Simulation summary

According to HSE, a Cu2 Y3 Zn4(001) slab [C2/m] (film 7.6 angstroms in thickness) (remark: doubtful: it includes the strain energy of another functional's geometry) has a surface energy σ of 1.12 J/m².
According to r²SCAN, AgGa2Al3 [C2/m] has a unit cell dimension a of 4.951 Å, a lattice constant b of 8.586 Å, a cell parameter along the c axis of 9.411 Å, a ρ_calc of 5.521 g cm⁻³, an average nearest-neighbor distance of 2.823 Å and an angle β between the conventional lattice vectors a and c of 99.20 deg.
According to HSE, Ca2 Cu1 Mg2 P3 [P6_3/mmc] has a calculated largest eigenvalue gap in the neighborhood of the Fermi level of 1.164 eV and a calculated HOMO-LUMO gap of 1.164 eV.
At the BEEF-vdW level, substitutional Cd on the Hg site in a sheet of mercuric iodide (HgI2) (on 1 of 8 sublattice sites) shows a CBM depth below vacuum of 4.62 eV.
According to r2SCAN+SOC, a Mg5 Zr4(110) slab [I4/mmm] (film 13.9 angstroms in thickness) has a density of electronic states g(E) within roughly 0.2 eV on either side of the Fermi level of 1.126 states/eV per atom.
According to r2SCAN+D3(BJ)+SOC, a Ce1 Cu2 Si2(100) slab [I4/mmm] (film 4.0 angstroms in thickness) has a density of electronic states g(E) within roughly 0.2 eV on either side of the Fermi level of 2.147 states/eV per atom.
According to r2SCAN+SOC, a neutral Zr vacancy in YZrZn4 [F-43m] (24-atom cell, from the pure elements) has a formation enthalpy of 0.74 eV.
According to r²SCAN, the (110) surface of Ti2RuNiSb2 [I-42d] (10.6 Å film) has an average nearest-neighbor distance of 2.488 Å, a vertical distance between the film's topmost and bottommost nuclei of 9.025 Å and a closest atom–atom distance of 2.341 Å.